First-principles data

- thermal ALD of Mo on Mo(321) from MoO2I2, then N2H4, doses: 10 Pa for 2 s then 100 Pa for 10 s, with 5 s purges: a mean-field microkinetic model on rev-vdW-DF2 (worse than guessing on published processes) (remark: this model missed its lab check; every site acts as a step edge in the model; saturation is unsure, as dense layers rebuild the surface; no growth of Mo, with solid MoO2 favoured; that may be false, as this functional puts deposition too far uphill) net Mo growth per cycle (400 °C) 0.00 atoms/nm²